According to DFT-LDA, C14H14PtO16 (space group P-1) has an electron effective mass m* of 1.77 m_e. According to r²SCAN, ordered Cd0.2Hg0.4Zn0.4Se (space group R3m) (R3m configuration, 12% heteroatomic pairs) (remark: doubtful: the gap is so narrow that the bands may be inverted) has an electron effective mass m* of 0.04 m_e. According to rVV10, C4H9NO4Se (space group Pc) (remark: doubtful) has an electron effective mass m* of 2.91 m_e. According to GLLB-SC, Br1 Cl1 Sn1 (space group Cmmm) has an electron effective mass m* of 0.33 m_e. According to DFT-LDA, Ga1 I4 Na3 (space group I4/mmm) has an electron effective mass m* of 0.30 m_e. According to HSE06+D3, Cl4 H2 Si2 (space group P21/c) has an electron effective mass m* of 1.55 m_e. At the DFT-LDA level, C8H4P2 (space group P21/c) (remark: doubtful) shows an electron effective mass m* of 1.50 m_e. According to GGA-PBEsol, ordered Mg0.2Zn0.8S0.2Se0.8 (space group R3m) ((10-10) plane strained biaxially by +0.75%) has an electron effective mass m* of 0.12 m_e. According to HSE, ordered Mg0.5Cd0.25Hg0.25Te (space group I-4) (+3% biaxial (001) strain at constant perpendicular cell length) has an electron effective mass m* of 0.13 m_e. At the r²SCAN+D4 level, CH6F6N3As (space group R-3m) shows an electron effective mass m* of 0.99 m_e. At the r²SCAN+rVV10 level, C8H4Cr2O8P2 (space group Cmce) (remark: doubtful) shows an electron effective mass m* of 8.41 m_e. At the r²SCAN+D3(BJ) level, cyclohexasulfur (sulfur) (+2.25% biaxial (0001) strain at constant perpendicular cell length) shows an electron effective mass m* of 1.03 m_e.